First-principles data

Ti2HfCN2 in P3m1, -1% biaxial strain in the (0001) plane by PBE → DOS near EF (about ±0.2 eV) 0.368 states/eV per atom, strain energy per atom 3.900 meV/atom, average in-plane stress (σxx + σyy)/2 (tensile > 0) -5.494 GPa
Au-Cu-Sn compound AuCuSn2 in P3m1 by PET-OMat-S (machine-learned potential) → C44 28.91 GPa, VRH Poisson's ratio 0.351, polycrystalline longitudinal sound velocity 3.286 km s⁻¹, polycrystalline transverse sound velocity 1.573 km s⁻¹, elastic Debye temperature θD 189.1 K
KLaSn2O6 (potassium lanthanum tin oxide) in P4/mmm by PBEsol → crystallographic density Dx 6.339 g/cm^3, average nearest-neighbor distance ⟨dNN⟩ 2.185 angstrom, lattice parameter along the a axis 4.048 angstrom, unit cell dimension c 8.176 angstrom, mean bond length between the Sn site and its 6 nearest neighbours 2.046 angstrom
Cu2CdSnO4 (copper cadmium tin oxide) in C2/m, -1.5% biaxial strain in the (001) plane by HSEsol → calculated band gap 1.50 eV